Calculated properties

When the (001) face of monoclinic KSbSe₂ in P2/c, No. 13 (18.8 Å film) is calculated with DFT-LDA, the calculated band-gap energy is 0.96 eV.
We ran GGA-PBE on WZr2MoSe8 in Pmm2 (remark: doubtful: it includes the strain energy of another functional's geometry) and found that its ΔH_f is -0.82 eV per atom.
We ran GGA-PBE on In substituting for Si (site 7 of 8) in 24R-SiC in R3m (12.5% In) and found that its calculated energy of the lowest unoccupied state relative to the highest occupied state is 0.000 eV.
We ran GGA-PBE on the (110) face of monoclinic K₆Cl₅Br in P2/m, No. 10 (11.8 Å film) and found that its surface energy σ is 0.37 J/m².
We ran DFT-LDA on the (100) face of monoclinic SnSi₃ in P2/m, No. 10 (17.1 Å film, hydrogen-capped) (remark: doubtful: it includes the strain energy of another functional's geometry) and found that its surface energy referenced to the bulk and molecular H₂ is 0.136 J/m².
We ran MACE-MPA-0 (machine-learned potential) on cubic ScGaAl₆N₈ in F-43m, No. 216 and found that its ΔH_f is -1.31 eV per atom.
We ran GGA-PBEsol on the (100) face of tetragonal CeCu₂Ge₂ in I4/mmm, No. 139 (6.2 Å film) and found that its electronic density of states near the Fermi level (within about 0.2 eV) is 1.941 states/eV per atom, its near-E_F spin polarization is 67.41 % and its maximum atom-resolved spin moment is 0.860 μ_B.
When Ti8C5 (R-3m) is measured, a = 6.115, c = 14.9 Å (trigonal ordered). We ran r²SCAN on rhombohedral Ti₈C₅ in R-3m, No. 166 and found that its unit-cell parameter a is 6.127 Å and its c is 14.86 Å.
We ran optB88-vdW on 1T-IrTe₂ and found that its ΔH_f is -0.07 eV per atom.
When SiGeO4 in I41md is calculated with MACE-MPA-0+D3(BJ) (machine-learned potential), the ΔH_f is -2.38 eV per atom.
When the (11-20) face of hexagonal KSrCO₃F in P-6m2, No. 187 (13.1 Å film) is calculated with GGA-PBE, the EA is 1.78 eV.
When neutral V(In) (site 2 of 2) in a sheet of InGaTe₂ (36-atom cell, from the pure elements) is calculated with MACE-MPA-0 (machine-learned potential), the formation energy is 2.21 eV.
When the (001) face of tetragonal Pd₄Se in P-42₁c, No. 114 (5.6 Å film) is calculated with r²SCAN, the vacuum work function is 5.02 eV.
We ran GGA-PBE on neutral Vac(O) (site 8 of 8) in monoclinic TaNbV₂O₁₀ in Pm, No. 6 (28-atom cell, from the pure elements) and found that its formation energy is 2.27 eV.
We ran PET-OMat-S (machine-learned potential) on trigonal Co₃AlFe₂ in P-3m1, No. 164 and found that its G_H is 93.72 GPa, its Young's modulus E in the Hill approximation is 240.7 GPa, its highest Gamma-point phonon wavenumber of the calculated cell is 349.0 1/cm and its excess enthalpy over a mechanical mixture of Pm-3m CoFe and Pm-3m CoAl is -7.986 meV/atom.
We ran GGA-PBE on the (100) surface of TiPtSi2 in Pmn21 (7.1 Å film) and found that its electronic density of states near the Fermi level (within about 0.2 eV) is 0.617 states/eV per atom.